periclase (MgO), N-N pair (N_{O}–N_{O}), defect charge +3, electron spin 1/2, point symmetry close to C_2v
functional: DD-PBE0 on HSE06 geometries
integrated spin density summed over all Mg sites: 0.09 electrons
integrated spin density summed over all N sites: 0.85 electrons
integrated spin density summed over all O sites: 0.06 electrons